{"compound": "monoclinic BeCN₂", "space_group": "Cc", "method": "hybrid DFT (HSE06)", "theoretical band gap [eV]": 1.93}
{"compound": "Zr2(CN2)N2", "space_group": "P21/c", "method": "the RPA on formation and cohesion (on r²SCAN's orbitals)", "RPA cohesive energy [eV atom⁻¹]": 6.46}
{"compound": "orthorhombic Ga₃Bi₅", "space_group": "Pmn2₁", "method": "r²SCAN+rVV10", "mass density [g/cm³]": 8.02, "ΔE vs. competing phases [meV per atom]": 25, "atomization energy per atom [eV atom⁻¹]": 2.70, "density of states at the Fermi level [per eV per atom]": 0.05}
{"compound": "triclinic Mg₃FeInN₄", "space_group": "P1", "method": "DFT (r2SCAN)", "net magnetization [μB/atom]": 0.00}